First-principles data

According to hybrid DFT (HSE06), Ti3Ba4O10 (Fmm2, orthorhombic) has a calculated widest gap near the Fermi level of 3.954 eV and a calculated gap between filled and empty levels of 3.954 eV.

At the DFT-PBEsol level, Zn-site Ga (GaZn) in LiNbO3-type ZnGeO3 (substitution level 1/8) shows a calculated widest gap near the Fermi level of 1.364 eV and a calculated gap between filled and empty levels of 0.000 eV.